Relaxed structures from a DFT study of an O vacancy near the interface of SiO2 on the polar faces of Al0.25Ga0.75N

They can include metastable forms and reference structures, such as a clean host or a free molecule. Learned potentials proposed many of the starting structures, and made any amorphous part.

A periodic cell (Al40Ga118H12N150O145Si66, charge +2), relaxed in HSE06:
531
Lattice="11.0371 11.4701 0 -11.9201 11.4701 0 0.8757 -0.6175 24.9292" pbc="T T T"
N -2.978 7.183 0.491
N 2.295 8.84 0.458
N -3.426 18.653 0.484
N 1.863 20.296 0.494
N -6.855 11.057 0.596
N 4.624 11.059 0.597
N -2.074 4.159 0.685
N 3.293 5.714 0.725
N 0.163 6.446 0.718
N -6.051 7.933 0.701
N 5.418 7.931 0.693
N -2.52 15.624 0.686
N -5.682 16.361 0.75
N 2.856 17.18 0.735
N -0.279 17.909 0.727
N -3.694 10.328 0.847
N 7.787 10.315 0.838
N 5.802 16.363 0.752
N -1.105 1.133 0.939
N 1.032 3.392 0.856
N -0.726 9.568 0.856
N -10.032 11.891 0.883
N 1.438 11.883 0.888
N -1.551 12.603 0.942
N -4.699 13.372 0.875
N 6.784 13.373 0.873
N 0.591 14.861 0.865
N -1.163 21.035 0.854
N -7.789 14.159 0.955
N 3.692 14.163 0.966
Ga -1.182 7.716 1.244
Ga -7.375 9.295 1.243
Ga 4.091 9.299 1.227
Ga -1.626 19.183 1.241
Ga -0.325 4.7 1.349
Ga -3.447 5.409 1.255
Ga 1.922 7.032 1.279
Ga -4.254 8.515 1.316
Ga 7.215 8.511 1.311
Al -10.428 10.069 1.303
Al 1.049 10.066 1.3
Ga -8.17 12.316 1.335
Ga 3.306 12.316 1.325
Ga -3.893 16.878 1.252
Ga 1.481 18.486 1.299
Ga -2.469 2.397 1.411
Ga 2.787 3.971 1.433
Al 5.016 6.172 1.382
Al 9.484 10.852 1.443
Ga -5.127 11.555 1.365
Ga 6.354 11.553 1.352
Ga -2.913 13.863 1.417
Ga 2.346 15.438 1.441
Ga -0.77 16.162 1.354
Al 4.581 17.64 1.388
Al 0.593 1.658 1.472
Al -1.993 10.856 1.454
Al 0.149 13.124 1.476
Ga -6.014 14.639 1.507
Ga 5.468 14.64 1.508
N -3.446 5.455 3.241
N -1.207 7.724 3.219
N -7.373 9.229 3.232
N 4.101 9.229 3.223
N 1.098 9.984 3.212
N -3.89 16.922 3.238
N -1.65 19.192 3.216
N 0.658 21.456 3.213
N 0.625 1.648 3.33
N -0.313 4.695 3.289
N 5.002 6.22 3.279
N 1.97 7.016 3.261
N -4.321 8.488 3.26
N 7.154 8.486 3.253
N -2.039 10.797 3.321
N 9.439 10.796 3.311
N -5.15 11.56 3.308
N 6.329 11.56 3.299
N -8.194 12.326 3.297
N 3.282 12.326 3.294
N 0.18 13.116 3.335
N 8.529 13.881 3.349
N -0.757 16.161 3.294
N 4.563 17.691 3.285
N 1.528 18.483 3.272
N 2.805 4.001 3.364
N -2.952 13.878 3.355
N -6.015 14.678 3.415
N 5.465 14.679 3.417
N 2.363 15.47 3.371
Ga 1.027 3.444 3.947
Ga -2.091 4.215 3.926
Al 3.259 5.753 3.912
Ga 0.162 6.486 3.878
Ga -2.968 7.225 3.896
Al -6.055 7.989 3.872
Al 5.418 7.99 3.865
Al 2.381 8.761 3.888
Ga -0.7 9.503 3.871
Ga -3.824 10.276 3.922
Ga 7.653 10.275 3.911
Ga -6.906 11.022 3.928
Ga 4.571 11.021 3.918
Ga -9.973 11.802 3.883
Ga 1.506 11.8 3.882
Ga -1.602 12.597 3.934
Ga 9.876 12.598 3.923
Ga 3.679 14.128 3.95
Ga -2.536 15.683 3.928
Al -5.605 16.449 3.921
Al 5.877 16.449 3.924
Al 2.82 17.22 3.919
Ga -0.282 17.952 3.88
Ga -3.414 18.693 3.889
Al 1.94 20.231 3.891
Ga -1.144 20.973 3.863
Ga -4.715 13.346 3.973
Ga 6.765 13.345 3.965
Ga -7.801 14.131 3.951
Ga 0.585 14.91 3.952
N 3.227 5.762 5.814
N -2.963 7.25 5.846
N -6.067 8.029 5.782
N 5.408 8.028 5.776
N 2.398 8.743 5.814
N -0.711 9.516 5.819
N -9.987 11.814 5.827
N 1.49 11.812 5.827
N -5.602 16.446 5.815
N 5.879 16.447 5.818
N 2.788 17.23 5.819
N -3.408 18.717 5.839
N 1.958 20.213 5.816
N -1.154 20.985 5.81
N 0.99 3.452 5.875
N -2.044 4.221 5.87
N 0.182 6.458 5.85
N -3.864 10.311 5.876
N 7.612 10.31 5.864
N -6.886 11.01 5.889
N 4.591 11.01 5.882
N -1.611 12.587 5.867
N 9.869 12.589 5.854
N -4.737 13.312 5.906
N 6.743 13.313 5.898
N -7.811 14.125 5.887
N 3.668 14.124 5.886
N 0.548 14.918 5.88
N -2.487 15.688 5.872
N -0.261 17.924 5.851
Al -0.302 4.703 6.447
Al 1.923 6.987 6.423
Al 4.137 9.256 6.447
Ga -2.059 10.786 6.444
Ga 9.417 10.789 6.427
Ga 8.532 13.874 6.446
Al -0.744 16.169 6.448
Al 1.481 18.455 6.421
Ga -1.629 19.211 6.441
Ga 0.607 21.504 6.445
Ga 0.606 1.631 6.454
Ga 2.776 3.966 6.45
Ga -3.406 5.469 6.514
Ga 5.005 6.251 6.498
Ga -1.184 7.742 6.453
Ga -4.309 8.51 6.497
Ga 7.166 8.509 6.487
Al -7.34 9.256 6.45
Ga 1.052 10.034 6.452
Al -5.161 11.561 6.484
Al 6.317 11.561 6.472
Ga -8.224 12.316 6.471
Ga 3.254 12.315 6.471
Ga 0.167 13.097 6.462
Ga -2.948 13.872 6.455
Ga -6.029 14.662 6.487
Ga 5.45 14.661 6.484
Ga 2.335 15.432 6.452
Ga -3.85 16.937 6.511
Ga 4.566 17.721 6.502
N -0.303 4.676 8.331
N 1.924 6.97 8.33
N -0.746 16.14 8.332
N 1.481 18.438 8.328
N 0.634 1.589 8.395
N 2.805 3.927 8.385
N -1.217 7.765 8.399
N -7.307 9.233 8.367
N 4.171 9.233 8.364
N 1.057 10.096 8.427
N -2.061 10.775 8.383
N 9.415 10.78 8.36
N -5.17 11.581 8.38
N 6.309 11.583 8.365
N -8.253 12.36 8.426
N 3.223 12.361 8.424
N 0.195 13.055 8.405
N -2.955 13.858 8.374
N 8.525 13.862 8.365
N -6.061 14.7 8.444
N 5.417 14.701 8.439
N 2.363 15.395 8.388
N -1.663 19.233 8.384
N 0.61 21.565 8.42
N -3.454 5.45 8.467
N 5.054 6.249 8.495
N -4.352 8.485 8.464
N 7.124 8.482 8.452
N -3.896 16.914 8.463
N 4.612 17.72 8.497
Ga 0.111 6.468 8.933
Ga 2.381 8.764 8.916
Ga 9.855 12.579 8.95
Al -7.811 14.154 8.93
Al 3.668 14.151 8.932
Ga -0.335 17.937 8.92
Ga 1.938 20.234 8.904
Ga 1.026 3.4 9.014
Ga -2.072 4.17 9.002
Ga 3.271 5.69 9.028
Ga -0.728 9.533 9.034
Ga -3.841 10.285 9.002
Ga 7.639 10.286 8.982
Ga -6.924 11.043 9.018
Ga 4.556 11.047 9.009
Al -9.978 11.858 8.997
Al 1.506 11.855 9.017
Ga -1.621 12.581 8.959
Ga -4.722 13.38 9.021
Ga 6.758 13.381 9.01
Ga 0.586 14.866 9.019
Ga -2.515 15.639 9.007
Ga 2.829 17.157 9.026
Ga -1.187 21.003 9.013
Ga -2.978 7.241 9.105
Al 5.417 8.009 9.146
Al -5.608 16.425 9.132
Al 5.87 16.423 9.13
Ga -3.423 18.707 9.092
Al -6.06 8.008 9.151
N -7.847 14.194 10.77
N 3.634 14.195 10.772
N -0.299 17.966 10.842
N -2.053 4.109 10.912
N 0.149 6.494 10.86
N 2.348 8.706 10.876
N -3.811 10.295 10.93
N 7.672 10.29 10.9
N -1.63 12.594 10.867
N 9.848 12.592 10.855
N -2.493 15.576 10.919
N 1.897 20.181 10.865
N 0.989 3.317 10.956
N 3.196 5.731 11.014
N -0.693 9.573 11.033
N -6.957 11.022 11.006
N 4.531 11.031 10.986
N -9.955 11.868 10.952
N 1.533 11.871 10.974
N -4.676 13.381 10.975
N 6.807 13.384 10.962
N 0.547 14.784 10.964
N 2.75 17.204 11.014
N -3.399 18.704 11.037
N -1.158 21.041 11.005
N -2.959 7.243 11.053
N -6.139 8.076 11.141
N 5.34 8.077 11.14
N -5.612 16.4 11.1
N 5.861 16.4 11.096
Al 1.869 6.962 11.181
Al 1.418 18.432 11.162
Ga 0.641 21.533 11.35
Ga 1.117 10.066 11.418
Ga -8.142 12.457 11.445
Al 0.534 1.558 11.523
Ga -0.288 4.672 11.492
Ga -2.066 10.837 11.487
Ga 9.402 10.841 11.501
Ga -5.149 11.588 11.538
Ga 6.34 11.584 11.511
Ga 3.354 12.46 11.474
Al 0.096 13.025 11.539
Al -2.91 13.844 11.541
Al 8.571 13.844 11.531
Ga -0.724 16.147 11.487
Ga 2.737 3.896 11.638
Ga 5.371 14.546 11.559
Ga -6.112 14.552 11.562
Ga 2.299 15.364 11.639
Ga -3.328 5.4 11.653
Ga -1.159 7.735 11.726
Ga -4.272 8.543 11.7
Ga 7.211 8.542 11.672
Al -7.53 9.331 11.675
Al 3.958 9.352 11.669
Ga -3.763 16.872 11.659
Ga -1.607 19.207 11.706
Ga 4.966 6.219 11.797
Ga 4.522 17.688 11.789
O 4.642 13.435 13.015
O -6.851 13.456 13.024
O 0.252 0.988 13.148
H 2.793 3.782 13.163
O -0.1 5.091 13.241
H -0.938 7.861 13.243
O -8.543 9.634 13.186
O 2.924 9.755 13.151
O -0.215 12.451 13.163
O -2.627 13.61 13.239
O 8.869 13.607 13.223
H 2.36 15.247 13.164
O -0.502 16.605 13.226
H -1.37 19.341 13.22
O -5.015 11.388 13.32
O 6.505 11.367 13.28
O -2.795 5.213 13.37
O 7.564 8.908 13.44
O -3.194 16.696 13.374
O -3.974 8.931 13.482
O 4.966 6.026 13.633
O 4.521 17.547 13.627
O 9.115 11.04 13.662
O -2.402 11.05 13.735
Si -1.633 12.559 13.928
Si 9.867 12.557 13.908
Si -3.971 10.428 14.048
Si 7.542 10.404 14.012
Si -1.4 5.18 14.163
Si -1.793 16.698 14.16
O 3.196 7.624 14.619
Si 4.767 13.662 14.629
Si -6.731 13.76 14.617
Si -8.325 9.204 14.737
Si 3.161 9.227 14.686
O -5.598 14.948 14.723
O 5.923 14.815 14.818
O 2.809 19.089 14.841
Si 4.103 6.326 14.956
Si 3.719 17.756 14.999
O -1.385 6.499 15.144
O 4.608 9.8 15.051
O -6.947 9.922 15.107
O 3.291 14.08 15.148
O -1.778 18.01 15.145
O -1.318 3.967 15.227
O -8.204 14.137 15.163
O -1.683 15.487 15.222
O 2.996 5.174 15.267
O 2.603 16.601 15.252
O -0.853 1.418 15.459
O 5.149 12.378 15.512
O -1.306 12.919 15.475
O 7.057 10.516 15.565
O -4.483 10.56 15.616
O -6.306 12.508 15.558
O 1.151 3.181 15.693
O 0.746 14.632 15.743
Si 2.675 3.7 15.833
O 2.06 9.58 15.829
Si 2.289 15.13 15.836
O -4.208 17.199 15.811
O -3.724 5.516 15.903
O -9.443 9.598 15.888
Si 5.49 10.853 15.89
Si -6.034 10.967 15.888
Si -0.417 2.902 15.997
Si -0.827 14.394 15.991
Si -4.841 15.683 15.956
Si 6.686 15.467 16.093
Si -2.535 6.604 16.243
Si -2.951 18.212 16.21
O 4.98 6.602 16.339
O -6.391 6.487 16.354
O -2.814 8.237 16.423
O 8.847 8.378 16.39
O -0.409 9.49 16.508
O -3.783 14.629 16.586
O 7.716 14.411 16.75
O -0.782 21.296 16.928
Si 1.107 9.358 17.113
O -5.983 15.802 17.1
Si -1.851 9.284 17.173
O 5.53 15.668 17.214
Si 0.744 20.875 17.235
O -2.536 10.816 17.336
O 2.954 3.722 17.412
Si 9.576 9.448 17.367
O 5.046 10.591 17.413
O 2.596 15.182 17.401
O -6.505 10.71 17.455
O -0.841 2.988 17.571
O -1.343 14.475 17.561
Si 5.535 5.796 17.656
O -2.013 6.2 17.72
O 8.717 10.786 17.683
Si 5.176 17.168 17.693
O -2.533 17.698 17.692
O 1.187 7.941 17.923
Si -2.919 14.571 17.933
O 0.778 19.479 18.046
Si -2.39 2.932 18.084
O 1.409 10.554 18.181
O -9.386 10.55 18.354
O -4.545 6.259 18.502
O 6.855 6.334 18.485
Si -7.554 10.832 18.643
Si -2.92 11.607 18.631
O -3.298 13.105 18.644
Si 3.077 4.59 18.743
O 4.352 5.588 18.725
O -1.606 8.912 18.728
Si 2.719 16.022 18.748
O 3.968 17.057 18.753
O -2.167 20.256 18.832
Si -3.029 5.766 18.905
O 8.434 13.066 18.944
O 1.41 16.969 18.918
Si -3.553 17.315 18.887
O -2.857 4.163 19.04
O 1.776 5.519 18.961
Si 5.008 11.01 18.968
Si 8.101 11.504 19.031
O -3.395 15.682 18.997
O -7.601 12.365 19.108
O 4.139 12.375 19.149
Si 1.422 7.06 19.289
O 6.548 11.297 19.309
Si 0.953 18.448 19.34
O -7.275 9.672 19.73
Si 1.224 11.057 19.717
O 4.402 9.758 19.821
O 11.299 10.659 19.757
O 2.928 14.861 19.832
O 3.28 3.438 19.854
Si -10.149 11.065 19.887
O 2.688 7.718 20.036
O -2.89 10.797 19.982
O -0.377 10.919 20.037
O 1.711 12.569 19.971
Si 9.996 9.743 20.115
Si -1.543 9.808 20.072
Si 3.179 13.291 20.099
O 2.057 1.141 20.158
Si -8.399 13.365 20.162
O -0.388 18.222 20.218
O 2.11 19.143 20.216
O -2.544 6.488 20.258
O 0.112 6.98 20.266
O 8.827 10.809 20.314
O -3.05 17.975 20.265
Si 3.248 9.068 20.73
Si -8.286 8.999 20.849
O 1.996 10.107 20.754
Si -1.293 7.133 21.047
O -9.418 10.168 20.978
Si -1.742 18.538 21.044
O -1.531 8.746 21.24
O -1.734 20.15 21.284
O -7.513 13.374 21.482
O 3.895 13.352 21.533
O -6.109 11.202 22.085
O 5.355 11.221 22.111
O -7.797 8.65 22.332
O 3.628 8.682 22.259
O -1.375 6.498 22.55
O -1.849 17.902 22.544
Si -6.645 12.613 22.603
Si 4.812 12.629 22.625
O 5.356 4.187 23.237
O -5.307 8.63 23.168
O 6.156 8.633 23.168
O 4.93 15.683 23.231
O -0.006 4.314 23.284
O 2.764 4.702 23.346
O 1.561 7.317 23.256
O -0.445 15.768 23.291
O 1.143 18.772 23.277
O -1.24 1.935 23.372
O -2.69 4.11 23.385
O -4.065 6.266 23.407
O 7.402 6.261 23.407
O -5.466 13.404 23.372
O -1.687 13.394 23.367
O 5.999 13.419 23.391
O -3.14 15.556 23.382
O 2.332 16.168 23.354
O 1.557 0.843 23.494
O 4.682 6.609 23.546
O 8.765 8.339 23.529
Ga -5.448 10.364 23.545
Ga 6.024 10.368 23.544
O 1.119 12.351 23.52
O -2.722 8.342 23.567
Si 2.695 8.388 23.577
O -1.136 10.361 23.612
O 10.342 10.361 23.614
O -3.705 10.903 23.556
O 7.767 10.905 23.578
O 4.244 18.086 23.574
Si 2.278 19.825 23.644
Ga 1.209 5.576 23.7
Si -2.514 6.757 23.686
O -9.446 9.843 23.728
O 2.004 9.872 23.689
O -7.79 12.115 23.71
Ga -4.899 15.19 23.739
Ga 6.587 15.194 23.737
Ga 0.773 17.026 23.713
Si -2.967 18.223 23.68
Si -1.259 3.475 23.8
Si 6.149 7.235 23.85
O 3.696 12.117 23.76
Si -1.705 14.934 23.801
Ga -0.192 0.599 23.902
Si 4.212 5.076 23.856
Si -5.317 7.235 23.859
Ga -0.625 12.068 23.902
Si 3.778 16.546 23.865
Si -2.601 9.864 24.013
Si 8.874 9.858 24.001
Si -9.191 11.404 24.06
Si 2.282 11.418 24.065
H 1.937 2.76 24.763
H 0.098 9.052 24.767
H -3.861 12.725 24.781
H 7.617 12.727 24.779
H 1.497 14.219 24.771
H -0.339 20.518 24.765
H -6.825 13.578 24.872
H 4.66 13.585 24.884
